Calculations on Ga3PAs2 (P3m1) (P3m1 order with 17% unlike pairs) with r2SCAN+D3(BJ) (remark: doubtful: it includes the strain energy of another functional's geometry) yield a formation energy from the elements of -0.45 eV per atom.